compound & functional & remark & result \\
\hline
Si(111), with one H on each top Si atom & HSE06//r2SCAN+rVV10 & a thin slab's edges, which may be those of its other face & VBM vs. vacuum -5.15 eV; CBM energy relative to vacuum -3.44 eV \\
amorphous Si3N4 with 4.3 F and 4.3 NH per nm² & HSE06//r2SCAN+rVV10 & one small patch, and a learned potential made the glass; the surface is metastable, as it has a lower form; a thin slab's edges, which may be those of its other face & VBM vs. vacuum -6.89 eV; CBM energy relative to vacuum -1.94 eV \\
free-standing monolayer 1T-SnS2 & r2SCAN+rVV10 & such values missed their lab check & valence band maximum vs. vacuum -7.11 eV \\